compound, space group, system, theory, remark, result
rutile TiO2, -, "(101) film strained 25% of the way to the lattice of RuO2, space group P21/c, the ideal rutile cell's axes", DFT (PBEsol), the same calculation in PBEsol on the r2SCAN+rVV10 structure missed its lab check; its symmetry isn't settled, optical permittivity along a 7.41; optical permittivity along b 7.35; optical permittivity along c 8.83
isolated system of one neutral palladium atom and one neutral lutetium atom, -, "lowest state found, repulsive part of V(R), classical collision of moving Lu with stationary Pd, lab-frame projectile energy", scalar-relativistic r2SCAN, not checked against measurements, nuclear stopping cross section (at 264 eV) 593 eV Å²; nuclear stopping cross section (at 793 eV) 1190 eV Å²; nuclear stopping cross section (at 2644 eV) 2370 eV Å²; nuclear stopping cross section (at 7932 eV) 4040 eV Å²
baddeleyite-type hafnium oxide, -, "Zr_Hf–H_i pair, charge -1, atom: Hf with 1 H at 2.00 Å and 7 O at 2.05 to 2.30 Å, 2.0 Å from the defect", HSE06 ΔSCF on r2SCAN geometries, "such values missed their lab check, which had only other elements; the frozen core may make Hf's shifts 10 to 20% too large", core-level Hf 4f binding-energy shift (relative to the perfect crystal) -0.55 eV
GaN(0001)–Al2O3 interface structure, -, Al atom (bonded to 5 O at 1.81 to 1.91 Å; 2.1 Å from the defect's centre; 1.8 Å into the amorphous Al2O3 from the interface at the Ga face (0001) of GaN) at an O vacancy (charge 0; 0.8 Å into the amorphous Al2O3 from the interface at the Ga face (0001) of GaN) in a stack, HSE06 hybrid DFT, one small model of the interface; the glass has partly ordered, intrinsic-atomic-orbital (IAO) charge of Al (ground state) 1.26 e
pyrrole adsorbed on bare RuO2(110), -, "coverage 0.85 per nm², intact", r2SCAN+rVV10, the slab's magnetism is unchecked; the slab's magnetism is probably much exaggerated, net Bader charge on the adsorbate 1.23 e; work function change on adsorption -1.35 eV; magnitude of the adsorbate's Hirshfeld spin moment 0.00 μB
Ag at the Σ13 (510)[001] symmetric tilt grain boundary in fcc Cu, -, "substituting on the most compressed Cu site, one solute atom per 0.98 nm²", r2SCAN meta-GGA, this method missed its lab check, segregation energy from a substitutional site in bulk Cu (negative if bound) 0.43 eV
isolated system of one neutral boron atom and one neutral zirconium atom, -, energetically lowest electronic state obtained, scalar-relativistic r2SCAN, -, highest occupied orbital energy (1.5 Å apart) -3.82 eV; highest occupied orbital energy (1.6 Å apart) -3.66 eV; highest occupied orbital energy (1.8 Å apart) -4.22 eV
β-silicon carbide, -, "B_i, at the lowest point of the migration energy curve", HSE06 hybrid DFT, not checked against measurements, "isotropic principal value of the elastic dipole (positive if it expands the crystal) (charge +3, Fermi level at the valence band top) 1.9 eV"
reaction MoO(EtCp)* → Mo(EtCp)* + O* on Mo(110), -, -, optB88-vdW//rev-vdW-DF2, the same calculation in rev-vdW-DF2 missed its lab check, activation barrier from the adsorbed reactant 0.67 eV
gallium arsenide (GaAs), -, "P_As, neutral, defect concentration 1 × 10²⁰ cm⁻³", PBEsol (partly with r2SCAN force constants) + T-matrix and Boltzmann transport, the same calculation in r2SCAN missed its lab check, mean phonon-defect scattering rate from the force-constant change alone (0.5 THz) 0.00060 ns⁻¹; mean phonon-defect scattering rate from the force-constant change alone (1 THz) 0.013 ns⁻¹; mean phonon-defect scattering rate from the force-constant change alone (1.5 THz) 0.15 ns⁻¹; mean phonon-defect scattering rate from the force-constant change alone (2 THz) 2.0 ns⁻¹; mean phonon-defect scattering rate from the force-constant change alone (3 THz) 7.4 ns⁻¹; mean phonon-defect scattering rate from the force-constant change alone (4 THz) 0.071 ns⁻¹
bare W(110) vs. a-HfO2 (6.7 OH/nm²), -, "initial uptake of tetrakis(dimethylamido)hafnium after the inhibitor pyrrole (100 Pa; a full layer wherever it stays), gas-phase precursor at a pressure of 10 Pa", transition-state theory on optB88-vdW//r2SCAN+rVV10 (no better than guessing on published processes), "r2SCAN+rVV10 missed its lab check on sticking probabilities; first steps on ideal surfaces, not a film's selectivity; one patch of a glass that a learned potential made; this approach missed its lab check on selectivity; uptake on HfO2 is rough; uptake on W(110) is rough", log10 of the uptake rate on W(110) over that on HfO2 (150 °C) -13.2
gold (Au), "Fm-3m, cubic", "freestanding (111) thin film (t = 0.24 nm), 1 monolayer", RPBE on rescaled r2SCAN geometries, -, density of states at the Fermi level 0.260 states/(eV atom)
reaction Si2H6* → SiH3SiH2* + H* on Ni/Si-terminated NiSi(111) precovered with 1.9 acac per nm², -, "1.54 nm² cell, acac: acetylacetonate", optB88-vdW//rev-vdW-DF2, "the same calculation in rev-vdW-DF2 missed its lab check on clean surfaces' barriers; getting through the layer probably has a higher barrier; no saddle, as the path falls straight to the products", energy of the proposed path's top above the adsorbed reactant 0.12 eV; energy of the proposed path's top above the separately adsorbed products 1.08 eV; energy of the proposed path's top relative to the gas-phase reactant -0.46 eV
the gas-phase dissociative ionization e⁻ + CF3SF5 → SF4CF3 + F⁺ + 2 e⁻, -, parent molecule: trifluoromethylsulfur pentafluoride, PBE0-D3(BJ)//ωB97X-D3(BJ), not checked against measurements, thermochemical threshold energy at 0 K 21.57 eV
an isolated pair of neutral Cu and Rh atoms, -, "lowest electronic state found, head-on collision, by centre-of-mass energy", scalar-relativistic Hartree-Fock, not checked against measurements, distance of closest approach (at 1000 eV) 0.608 Å; distance of closest approach (at 3000 eV) 0.437 Å
an isolated pair of neutral Rh and Ag atoms, -, "lowest electronic state found, relative to the separate atoms", scalar-relativistic PBE0, not checked against measurements, interaction energy (1.4 Å apart) 37.27 eV; interaction energy (1.5 Å apart) 23.72 eV; interaction energy (1.6 Å apart) 14.99 eV; interaction energy (1.8 Å apart) 5.502 eV; interaction energy (2 Å apart) 1.114 eV; interaction energy (2.2 Å apart) -0.781 eV
disilicon dinitride oxide (Si2N2O), "Cmc2_1, orthorhombic", "Cu_Si, charge -2, spin 1/2, about C1 symmetry, nucleus: N with 2 Si at 1.65 Å and 1 Cu at 1.96 Å, 1.96 Å from the atom with the most spin", DD-PBE0 on HSE06 geometries, -, isotropic ¹⁴N hyperfine coupling a 21.0 MHz; axial ¹⁴N hyperfine coupling b (A∥ = a + 2b) 2.94 MHz; quadrupole coupling eQVzz/h of ¹⁴N -1.58 MHz; net spin on the atom (in its Voronoi cell) 0.051 electrons
Ru(0001) (clean surface), -, "O atom (bonded to 3 Ru of the surface) of the adsorbed product of the step MoO2Cl2 → MoOCl2* + O*, surface coverage 0.99 nm⁻²", PBEsol ΔSCF on r2SCAN+rVV10 geometries, "its lab check passed, but had no case like this; the product may have lower forms", "core-level O 1s binding energy (from the Fermi level, calibrated to one measured line) 530.68 eV"
3C-SiC (F-43m) with Bi on 0.926% of the C sites (4.5×10²⁰ cm⁻³), -, "periodic array of neutral dopants, at the undoped r2SCAN lattice, no spin-orbit coupling", TASK on r2SCAN geometries, not checked against measurements; the valence band edge is ill-defined, calculated mean energy of the impurity band in the gap (above the valence band edge) 0.22 eV; calculated bottom of the impurity band in the gap (above the valence band edge) 0.13 eV; calculated top of the impurity band in the gap (above the valence band edge) 0.32 eV; filling of the impurity band in the gap 100 %; share on Bi of the impurity band in the gap 25 %; share on Bi's neighbors of the impurity band in the gap 12 %
α-cristobalite SiO2(101) with 4.9 F atoms per nm², -, "reaction Si* + F* + Ga(NMe2)3(g) → Si(NMe2)* + GaF(NMe2)2(g) at a top Si atom (originally bonded to 3 O and 1 F), periodic surface cell, 1.63 nm² in area", rev-vdW-DF2//r2SCAN+rVV10, not checked against measurements, reaction energy of the ligand's uptake -0.08 eV
Al on Ga's site with added F near the interface of amorphous SiO2 on amorphous InGaZnO4 (model 2), -, "6.4 Å deep in a-InGaZnO4, measured from interface 1", HSE06 hybrid DFT, one site in one model; its depth differs with its charge; this method missed its lab check, isotropic O-17 hyperfine coupling of the atom with the most spin (charge state +2) -51.7 MHz
CH2CNH on Hf/N-terminated HfN(100), -, -, RPBE//rev-vdW-DF2, the same calculation in rev-vdW-DF2 missed its lab check on binding energies, harmonic free energy of adsorption at 10 Pa (200 °C) -0.41 eV; harmonic free energy of adsorption at 10 Pa (300 °C) -0.12 eV; harmonic free energy of adsorption at 10 Pa (400 °C) 0.15 eV
Cu3Au-type TiIr3, -, r2SCAN-optimized geometry, HSE06 + Boltzmann transport with a constant mean free path, the same calculation in r2SCAN missed its lab check, ordinary weak-field Hall coefficient at 295 K (negative if electron-like) 2.04 ×10⁻¹⁰ m³/C
F-terminated β-Ga2O3(010) (11.6 F/nm²), -, "ligand transfer F* + AlCl(CH3)2 → CH3* + AlFCl(CH3), which hands CH3 to a top Ga atom (originally bonded to 3 F and 2 O), periodic surface cell, 1.37 nm² in area", r2SCAN+rVV10, "the surface is metastable, as it has a lower form", length of the new C-Ga bond in the product 1.92 Å